{"compound": "Br2ClK3", "space_group": "Cmcm", "method": "SevenNet-l3i5 (machine-learned potential)", "formation energy [eV/atom]": -1.88}
{"compound": "MoSe2Te2W", "space_group": "P3m1", "method": "rVV10", "remark": "without LO-TO splitting", "highest zone-center phonon frequency [cm-1]": 301}
{"compound": "Mg4VSbAs6", "space_group": "Cm", "method": "hybrid DFT (HSE06)", "calculated band gap [eV]": 0.57}
{"compound": "MnNi2", "space_group": "C2/m", "method": "PBEsol+DMFT", "remark": "not the ground state", "largest lasting moment of a d shell in the paramagnet [μB]": 3.495, "largest instantaneous moment of a d shell [μB]": 3.662}
{"compound": "Ga2Se5", "space_group": "C2/m", "method": "DFT-LDA", "volume [Å³/atom]": 23.2}
{"compound": "Li2S2Se2SiZn", "space_group": "C2", "method": "DFT (PBEsol)", "volume [Å³/atom]": 20.3}
{"compound": "HfTe6TiZr", "space_group": "P312", "method": "OFR2", "remark": "doubtful: it includes the strain energy of another functional's geometry", "formation energy [eV/atom]": -0.88}
{"compound": "CN2Nb2Ti", "space_group": "I4mm", "method": "DFT (PBEsol)", "remark": "without LO-TO splitting", "highest zone-center phonon frequency [cm-1]": 642}
{"compound": "GaPt2SrTi", "space_group": "I-4m2", "method": "PET-OMAD-S (machine-learned potential)", "remark": "without LO-TO splitting", "highest zone-center phonon frequency [cm-1]": 247}
{"compound": "AuCsTe2Zn", "space_group": "Cmme", "method": "hybrid DFT (HSE06)", "calculated band gap [eV]": 2.20}
{"compound": "ordered InSe0.75S0.25", "space_group": "R3m", "system": "at 2 GPa", "method": "r2SCAN+D3(BJ)", "change in volume [%]": -5.868}
{"compound": "C4MoSiTi2", "space_group": "P3m1", "method": "mBEEF", "density of states within about 0.2 eV of the Fermi level [states/eV per atom]": 0.261}
{"compound": "Ba4O5Pb", "space_group": "I4", "system": "+2% biaxial strain in the (001) plane", "method": "DFT (r2SCAN)", "lattice constant a [Å]": 8.764, "lattice constant c [Å]": 5.513, "density [g/cm³]": 6.561, "mean distance to the nearest neighbour [Å]": 2.620, "shortest distance from Pb to its first shell of neighbours [Å]": 2.151, "longest distance from Pb to its first shell of neighbours [Å]": 2.151}
{"compound": "BrLa3O4", "space_group": "P4/mmm", "method": "MACE-MPA-0 (machine-learned potential)", "volume [Å³/atom]": 20.3}
{"compound": "AsBaO6Sb", "space_group": "P312", "method": "TPSS", "calculated band gap [eV]": 3.22}
{"compound": "AuC2STa4", "space_group": "P-6m2", "method": "r2SCAN+D3(BJ)", "formation energy [eV/atom]": -0.72}